DFT results

SnLa2O (P4/nmm) by r²SCAN+rVV10 → DOS at E_F with SOC 0.27 per eV per atom
Ag2EuKTe4 (P4mm) by r²SCAN+rVV10 → DOS at E_F with SOC 0.53 per eV per atom
Zr3Te (P4/mmm) by r²SCAN → DOS at E_F with SOC 0.72 per eV per atom
BiIrMg4 (C2/c) by r²SCAN → DOS at E_F with SOC 0.42 per eV per atom
IrRhBa2 (Amm2) by r²SCAN → DOS at E_F with SOC 0.52 per eV per atom
InCuPtPd (Pmmm) by r²SCAN → DOS at E_F with SOC 0.22 per eV per atom
PtFe2 (Fd-3m) by r²SCAN → DOS at E_F with SOC 0.45 per eV per atom, spin-orbit-corrected cohesive energy E_coh 4.94 eV per atom
PtRuCrW (Pmmm) by r²SCAN → DOS at E_F with SOC 0.48 per eV per atom, spin-orbit-corrected cohesive energy E_coh 5.69 eV per atom
Sr2SnSi (Amm2) by r²SCAN → DOS at E_F with SOC 0.32 per eV per atom
InPtRu2Sc4 (R-3m) by r²SCAN → DOS at E_F with SOC 0.30 per eV per atom
Ni2Ta3Hf (Fmm2) by r²SCAN → DOS at E_F with SOC 0.93 per eV per atom, spin-orbit-corrected cohesive energy E_coh 6.54 eV per atom
SnNbHf2 (P4/mmm) by r²SCAN → DOS at E_F with SOC 0.61 per eV per atom
Ag3Pt5 (C2/m) by r²SCAN → DOS at E_F with SOC 0.80 per eV per atom
Au6CuBa2Ge (R-3m) by r²SCAN → DOS at E_F with SOC 0.44 per eV per atom
Bi8Pd3La4 (P-4m2) by r²SCAN+rVV10 → DOS at E_F with SOC 0.62 per eV per atom
InIr3Ti2 (P4/mmm) by r²SCAN → DOS at E_F with SOC 0.49 per eV per atom